Simulation summary

DFT (PBE) predicts that the (001) surface of rock-salt NbC in Fm-3m (8.9 Å film) has an average DOS within approximately ±0.2 eV of the Fermi level of 0.394 states/eV per atom.
MACE-MPA-0 (machine-learned potential) predicts that BPS4 in I-4, tetragonal has a c44 of 28.87 GPa, a highest Gamma-point phonon wavenumber of the calculated cell of 579.4 cm^-1, a ν_H of 0.243, a longitudinal sound velocity v_l (polycrystalline) of 5.154 km/s, an aggregate shear-wave velocity V_S of 3.004 km/s and a Debye temperature derived from elastic moduli of 368.6 K.
RPBE gives ordered NiGe0.5Si0.5 in Pmn21, orthorhombic an average DOS within approximately ±0.2 eV of the Fermi level of 0.317 states/eV per atom.
DFT (PBEsol) gives a (111)-oriented surface of Cu (film 10.3 angstroms in thickness) an average DOS within approximately ±0.2 eV of the Fermi level of 0.318 states/eV per atom.